Computed values

Compound & Case & Method & Remark & Barrier height measured from the adsorbed state [eV] & Energy of the transition state with respect to the separated reactants [eV] \\
\hline
Si-CH3-terminated amorphous SiO2 (4.1 groups per nm²) & reaction Mo(CO)6 → Mo(CO)5* + CO, 1.45 nm² surface unit cell & ωB97M-V//r2SCAN+rVV10 & r2SCAN+rVV10 missed its lab check on barriers; may include the release of crowding strain; one patch of a glass that a learned potential made; the slab may have a lower form & 1.24 & 0.65 \\